one-shot HSE06 on r²SCAN+rVV10 orbitals and geometries gives a free-standing (110) film of 8 cation layers cut from polar orthorhombic (Pca21) Hf0.5Zr0.5O2 (polar axis c, Hf and Zr in alternate planes, with 1 × (3 O replaced by 2 N) on each face per 37 Å² cell) (remark: not checked against measurements) a γ_surf (mean of both faces, relative to the crystal and free NH3 and H2O at 0 K) of 3.4 J/m², an E − E_ref (ref.: bulk monoclinic P21/c with isolated NH3 and H2O at 0 K) of 1031.9 meV per cation, a ΔE_bulk of the parent phase relative to the m-phase (P21/c) of 66.7 meV per cation, an E_sub per 2 N replacing 3 O (bare film reference, NH3 source, H2O by-product, negative if favorable) of 4.062 eV and a shift in bulk-based ionization potential from the bare-slab value (averaged over both surfaces) of -0.31 eV.
r²SCAN molecular dynamics predicts that one impact of a neutral 5 eV F atom on pristine ruthenium (0001) surface (θ_i = 0° from the normal, aim point 0.1 Å off the topmost Ru, impact parameter b = 0.10 Å (top Ru) and 1.48 Å (Ru, 2.0 Å deep), T_slab = 0 K) (remark: not checked against measurements; the total energy wasn't well conserved; one trajectory, not a mean) has a final translational energy E_f of scattered F of 1.27 eV and a fraction of incident energy retained by the reflected F of 25.5 %.
transition-state theory with Eckart tunneling on ωB97M-V//ωB97X-D3(BJ) gives the protonolysis reaction TiI4(g) + H2O2(g) → Ti(OOH)I3(g) + HI(g) (remark: this method missed its lab check on rates) a log₁₀ of the second-order rate constant (cm³ molecule⁻¹ s⁻¹) in the infinite-pressure limit at 100 °C of -15.7, a log₁₀ of the second-order rate constant (cm³ molecule⁻¹ s⁻¹) in the infinite-pressure limit at 200 °C of -15.4, a log₁₀ of the second-order rate constant (cm³ molecule⁻¹ s⁻¹) in the infinite-pressure limit at 300 °C of -15.1 and a log₁₀ of the second-order rate constant (cm³ molecule⁻¹ s⁻¹) in the infinite-pressure limit at 400 °C of -14.9.
r²SCAN+rVV10 gives the reaction Si-OH + HCl → Si-Cl + H2O of one molecule with one Si-OH bond in amorphous SiO2 with one OH group to six Si (modelled as Si36O75H6) (at one 1.61 Å bond picked for a low transition state, with the attacked Si bonded to 4 O, and the leaving O to 1 H and 1 Si at an angle of 125° to the bond) (remark: the glass is a bond-switching model) a zero-point correction ΔE_ZPE for the intact molecule adjacent to the bond before reaction (vs. isolated molecule and pristine glass) of 0.06 eV and a ΔE_ZPE for the reaction of the free gas with the empty glass, with the by-product removed to the gas phase of 0.05 eV.
r2SCAN gives theta-phase CuAl2, (101)[010] symmetric tilt GB, Ta on Cu site (solute on the Cu site 1.3 Å away from the interface plane, boundary area of 0.92 nm² per solute atom) (remark: not checked against measurements; a lower structure of the clean boundary exists; the solute relaxes over 1 Å off that site) an energy change on moving the solute from a substitutional site in bulk CuAl2 to the segregation site of -0.72 eV.
ωB97X-D3(BJ) gives gaseous SnH3(NH2)⁺ (doublet, cation of: amidotrihydridotin) a centre-to-ligand Sn–H distance of 1.683 Å, a Sn–N separation of 2.214 Å, a minimum H-Sn-H angle of 118 deg, a largest hydrogen–tin–hydrogen bond angle of 119 deg, a smallest angle subtended at tin by its hydrogen and nitrogen neighbours of 97 deg and a maximum H–Sn–N valence angle of 99 deg.
r²SCAN ΔSCF predicts that a Ga atom (with a share of the trapped electrons; neighbours O at 1.89, 1.92, 1.95 and 1.96 Å; nearest metal In at 2.62 Å; 1.95 Å from the defect) at an O vacancy (charge 0; the missing O was bonded to 2 In and 2 Ga; nearest metals In at 1.6 Å, Ga at 2.0 Å, Ga at 2.4 Å, In at 2.6 Å and Zn at 2.9 Å) in amorphous-phase InGaZnO4 (remark: not checked against measurements; a learned potential made the glass) has a Ga 2p core-level binding energy shift relative to the Ga average in the defect-free film of -0.19 eV.
ωB97M-V//r²SCAN+rVV10 gives NH adsorbate on non-crystalline Al2O3 with an areal density of 7.2 OH groups per nm² (coverage 0.90 per nm², reacted: NH2 (with H from the surface, on O)) (remark: not checked against measurements; one small patch, and a learned potential made the glass; the surface is metastable, as it has a lower form; other products may be lower) a reaction energy for chemisorption from the gas, with reaction at the surface (negative = exothermic) of -2.15 eV.
ωB97M-V//ωB97X-D3(BJ) gives the gas-phase dissociation MoCpH2⁺ (rearranged) → MoCpH⁺ + H (remark: not checked against measurements) a D(0 K) of 2.50 eV.
LAK predicts that tetragonal Y2Cu2In (space group No. 127) (r2SCAN-optimized geometry) has a product of bulk resistivity and electron mean free path for current along a, with constant mean free path of 17.8 ×10⁻¹⁶ Ω m², a ρ₀λ product along c (constant mean free path approximation) of 8.79 ×10⁻¹⁶ Ω m² and a ρ·λ (constant-MFP model, with ρ taken as 3/Tr σ) of 13.3 ×10⁻¹⁶ Ω m².
HSE06 on r²SCAN geometries (VASP) predicts that substitutional Tl solute on the Si site at a coherent (111) twin boundary in cubic Si (elemental silicon) (space group No. 227) (charge q = -1, vs. the same site in the bulk crystal) (remark: not checked against measurements) has a segregation energy in a hexagonally stacked layer 1.2 Å from the fault centre of -0.084 eV and a site energy ΔE in a cubic (ABC) stacking environment, 2.0 Å from the central plane of the planar defect of -0.024 eV.
r2SCAN gives an O atom (neighbours In at 2.08 Å (which has 4 O), In at 2.09 Å (6 O), Ga at 2.21 Å (6 O), In at 2.60 Å (7 O); 3.53 Å from the defect) at an O vacancy (charge +1; the missing O was bonded to 2 In and 2 Ga; nearest metals In at 1.8 Å, Ga at 2.0 Å, In at 2.3 Å, Ga at 2.8 Å and Ga at 3.4 Å) in a-In-Ga-O (cation ratio In:Ga = 2:1) (remark: a learned potential made the glass; it may ionize in a larger cell; this form is never the stable one in HSE06) a spin-up minus spin-down s-electron count in the atomic PAW sphere of 0.002 electrons and a p component of the local spin magnetization in the PAW sphere of 0.041 electrons.
r²SCAN-D4/SMD//B3LYP-D4 with no outer waters and a literature proton hydration energy predicts that the aqueous deprotonation reaction [VOF2(H2O)3]⁺ → [VOF2(OH)(H2O)2] + H⁺ (remark: the same calculation in ωB97M-V/SMD missed its lab check; the method's mean absolute error on like measurements is 4.0 log units) has a negative base-10 logarithm of the acid dissociation constant at 25 °C of -10.9.
RPBE on r²SCAN geometries predicts that Ag substituted at the Mo position in non-crystalline MoN (mean of the per-site values) (remark: not checked against measurements; a learned potential made the glass; some hops end in hardly any well; some hops differ from the host atom's; only 1 site gave a value; sites were chosen for an easy hop of the host's atom) has an E_a(vacancy hop) − E_a(Mo self-hop), from barrier difference minus vacancy binding of -2.51 eV.
ωB97X-D3(BJ) gives gaseous ZrF4(NMe3)⁻ (doublet, anion of: tetrafluoro(trimethylamine)zirconium) (remark: the ion is at best metastable) a shortest centre–ligand Zr–F bond distance of 1.995 Å, a largest Zr–F separation between centre and ligand of 2.046 Å, a Zr–N separation of 2.574 Å, a minimum F-Zr-F angle of 94 deg, a largest fluorine–zirconium–fluorine bond angle of 152 deg and a smallest angle subtended at zirconium by its fluorine and nitrogen neighbours of 73 deg.
RPBE gives normal Al-O bond near the interface of a-Al2O3 on a-In3GaZn2O8 (0.0 Å into the amorphous Al2O3 from interface 1, total charge 0, reaction: among the atoms of Al-O + H2, a step that breaks In-O, In-O, Zn-O, O-Al, O-Al, Al-O and H-H and forms Ga-H, Ga-O, In-H, Zn-O, Zn-O, O-Al, O-H and Al-O) (remark: one path at one site in one model; a more direct path may be much lower; may include a change elsewhere in the stack; not checked against measurements) a forward activation energy of 2.40 eV and a barrier height for the reverse reaction of 2.23 eV.
r2SCAN predicts that a freestanding 1.27-nm-thick (111)-oriented thin film of cubic CoSi (cobalt monosilicide) (space group No. 198) (20-atomic-layer film with inequivalent surfaces, Co termination on top, cleaved 0.71 Å above the next Si plane, at 300 K, current parallel to [10-1], atomic-sphere projection) (remark: magnetic here, unlike the bulk, perhaps spuriously; functionals differ widely on its moments) has a fraction of the ballistic conductance carried by layer 1 from the top (Co) of 3.6 %, a fraction of the ballistic conductance carried by layer 2 from the top (Si) of 2.5 %, a fraction of the ballistic conductance carried by layer 3 from the top (Co) of 8.5 %, a fraction of the ballistic conductance carried by layer 4 from the top (Si) of 0.3 %, a fraction of the ballistic conductance carried by layer 5 from the top (Co) of 6.9 % and a fraction of the ballistic conductance carried by layer 6 from the top (Si) of 0.8 %.
PBEsol ΔSCF on r²SCAN+rVV10 geometries gives an N atom (in C6H18HfN3; bonded to 2 C and Hf, and to Zr of the surface; one of 2 alike) of the adsorbed product of the step Hf(NMe2)4 → Hf(NMe2)3* + NMe2* on clean monoclinic ZrO2(-111) surface (surface concentration Γ = 0.75 nm⁻²) (remark: not checked against measurements; the product may have lower forms) a N 1s binding energy shift relative to N bonded to 2 C and one Hf in gas-phase TDMAH of 0.06 eV.
HSE06 predicts that an O vacancy in amorphous In2O3 (remark: a learned potential made the glass; not checked against measurements; the RPA puts such levels lower in energy; leaves out sites that trap nothing; some of its traps are shallow in r2SCAN, and may ionise in a larger cell) has a σ of ε(+2/0) over sites of 0.31 eV, a spread (1σ) of the +2/0 defect transition level over sites, once any downhill hop has occurred in each charge state of 0.21 eV and a std. dev. over sites of the (+2/0) charge-state transition level, both charges at a fixed site of 0.30 eV.
optB88-vdW//rev-vdW-DF2 predicts that the reaction Ti(CH3CH(CH3)O)3(NH2)* → Ti(CH3CH(CH3)O)3(NH)* + H* on N/Ti-terminated TiN(100) (remark: this method puts whole depositions too far uphill) has a reaction energy for separately adsorbed reactants and products of 0.84 eV.
r²SCAN with HSE06 band edges gives S replacing O (S_O) in ferroelectric lithium metaniobate (remark: the host's gap is unsure; the carriers probably lie mostly on the host's atoms) a transition level (2+/0) above E_v of 2.65 eV and a transition level (2+/0) below E_c of 2.38 eV.
r²SCAN+rVV10 gives a 6-atom Ir cluster on bare TiC(100) (lowest heaped or upright form) a min. d(Ir–Ir), intracluster of 2.43 Å, a shortest distance to a surface C atom of 1.91 Å, a cluster charge by Bader (QTAIM) partitioning of -1.02 e, a μ_spin(cluster), Hirshfeld of 1.2 Bohr magnetons and an E_adh (vs. isolated cluster at its as-adsorbed geometry, positive if bound) of 15.51 eV.
r2SCAN gives Ru in an interstitial position (Ru_i) in hexagonal Ti5Si3 (pentatitanium trisilicide) (space group No. 193) a local magnetic moment on Ru of 0.0 Bohr magnetons, a defect relaxation volume of 15.6 Å^3 and a shortest Ru-Ti interatomic distance of 2.23 Å.
ωB97M(2)//PBE0-D3(BJ) gives the gas-phase reaction SiH3(NHtBu) → SiH2 + tBuNH2 (remark: not checked against measurements) a Δ‡H at 298 K (one step) of 289.4 kJ/mol.
RPBE predicts that the Σ29 (520)[001] symmetric tilt grain boundary in CsCl-type NiAl (remark: not checked against measurements) has a work of separation of 2.66 J/m².
PBEsol on HSE06 geometries gives In on Zn's site next to a vacancy of Zn in wurtzite ZnO (space group P63mc) (charge 0, spin 1/2, about C1 symmetry, nucleus: Zn with 4 O at 1.93 to 2.00 Å, 2.0 Å from the atom with the most spin) a C_Q(⁶⁷Zn) of 12.7 MHz and a net spin within the atom's Voronoi cell of 0.013 electrons.
LAK predicts that La on Mo's site in a stack of amorphous Al2O3 between Mo(110) electrodes (site coordinated to 3 Al and 10 Mo, 0.8 Å from the electrode's surface plane at interface 1, 8.9×10¹³ cm⁻²) (remark: one site in one model; includes a wider rearrangement of the stack; not checked against measurements) has a formation energy at the electrode's Fermi level (against double hcp La and bcc Mo) of 1.02 eV.
r²SCAN + Boltzmann transport with a constant mean free path gives La2PBr2 (space group P-3m1) (r2SCAN structure) (remark: not checked against measurements; without dispersion, so weakly bound layers or chains may lie too far apart) a transverse orbital magnetoresistance ratio averaged over three axes for field times mean free path of 100 T nm of 0.43 %, a transverse orbital magnetoresistance ratio averaged over three axes for field times mean free path of 1000 T nm of 30 %, an orbital Δρ/ρ (B ∥ I, three-axis average, Bℓ = 100 T nm) of 0.15 % and an orbital Δρ/ρ (B ∥ I, three-axis average, Bℓ = 1000 T nm) of 12 %.
HSE06 gives interstitial H in wurtzite AlN (space group P63mc) (charge 0, spin 1/2, about C3v symmetry) (remark: this charge is never the stable one) a combined contribution of all aluminum atoms to the net spin magnetisation of 0.07 electrons, a combined contribution of all hydrogen atoms to the net spin magnetisation of 0.54 electrons and a combined contribution of all nitrogen atoms to the net spin magnetisation of 0.39 electrons.
scalar-relativistic Hartree-Fock gives a free pair of neutral chlorine and tantalum atoms (lowest electronic state found, relative to the separated-atom limit) (remark: not checked against measurements) an interatomic potential energy U(r) at r = 0.3 Å of 7252.5 eV, an interatomic potential energy U(r) at r = 0.35 Å of 4843.8 eV, an interatomic potential energy U(r) at r = 0.4 Å of 3353.7 eV, an interatomic potential energy U(r) at r = 0.45 Å of 2361.7 eV, an interatomic potential energy U(r) at r = 0.5 Å of 1690.1 eV and an interatomic potential energy U(r) at r = 0.6 Å of 924.9 eV.
LAK on r²SCAN geometries gives an In atom (bonded to 6 O at 2.11 to 2.35 Å) in amorphous In-Ga-Zn oxide (In:Ga:Zn = 3:1:2) (defect-free, quenched sample 5) (remark: such values missed their lab check, which had only other elements; a learned potential made the glass) a QCC C_Q for In-115 of 182 MHz.
r²SCAN on r²SCAN+rVV10 geometries predicts that a free-standing HfO2 slab (parent phase: tetragonal P42/nmc, orientation: (110), cation layers: 6) (2 adsorbed HCl per face per 26 Å² surface unit cell, indices based on a 3.6 × 3.6 × 5.2 Å unit cell) (remark: not checked against measurements) has a ΔE_bulk of the parent phase relative to the m-phase (P21/c) of 147.5 meV per cation.